Simulation summary

Task: estimate the PBEsol result for BaAlGeH [P3m1, no. 156] (+1.5% uniaxial strain along [0001]) (remark: doubtful).
Answer: mean electronic relative permittivity 15.10 and long-wavelength refractive index (mean over directions) 3.885

Q: What does PBEsol give for SrAg$_2$S$_2$ [P-3m1, no. 164] (remark: doubtful)?
A: The mean electronic relative permittivity is 7.870 and the long-wavelength refractive index (mean over directions) is 2.805.

Task: estimate the PBEsol result for rhombohedral LaGaO$_3$.
Answer: mean electronic relative permittivity 5.052, long-wavelength refractive index (mean over directions) 2.248 and birefringence (extraordinary less ordinary index) -0.061

Task: estimate the PBEsol result for Cs$_2$AgBiBr$_6$ [Fm-3m, no. 225] (-1.2% biaxial strain in the (001) plane).
Answer: mean electronic relative permittivity 5.548, long-wavelength refractive index (mean over directions) 2.355 and birefringence (extraordinary less ordinary index) -0.045

Task: estimate the PBEsol result for Mg$_2$Ta$_2$O$_7$ [C2/m, no. 12].
Answer: mean electronic relative permittivity 3.551 and long-wavelength refractive index (mean over directions) 1.885

Task: estimate the PBEsol result for BeCd$_2$SSe$_2$ [Cm, no. 8] (remark: doubtful).
Answer: mean electronic relative permittivity 6.844 and long-wavelength refractive index (mean over directions) 2.616

Q: What does N12 give for AuRhO$_2$ [P6$_3$/mmc, no. 194] (remark: doubtful)?
A: The mean electronic relative permittivity is 13.52 and the long-wavelength refractive index (mean over directions) is 3.676.

Q: What does PBEsol give for Sr$_3$In$_2$O$_5$Se [P4/mmm, no. 123] (remark: doubtful)?
A: The mean electronic relative permittivity is 5.176 and the long-wavelength refractive index (mean over directions) is 2.275.

Q: What does PBEsol give for Rb$_2$I$_3$BrF$_2$ [Cmcm, no. 63] (Amm2 order with 50% unlike pairs) (remark: doubtful)?
A: The mean electronic relative permittivity is 3.660 and the long-wavelength refractive index (mean over directions) is 1.913.

Q: What does AK13 give for Sc$_2$In$_3$AlN$_6$ [P3m1, no. 156]?
A: The mean electronic relative permittivity is 7.798, the long-wavelength refractive index (mean over directions) is 2.792 and the birefringence (extraordinary less ordinary index) is -0.006.

Q: What does r²SCAN give for Zn2HgP6F6 [C2/m] (remark: doubtful)?
A: The mean electronic relative permittivity is 6.672 and the long-wavelength refractive index (mean over directions) is 2.583.

Task: estimate the PBEsol result for GaAlPAs [Pmm2, no. 25] (+2.25% biaxial strain in the (100) plane) (remark: doubtful).
Answer: mean electronic relative permittivity 10.79 and long-wavelength refractive index (mean over directions) 3.285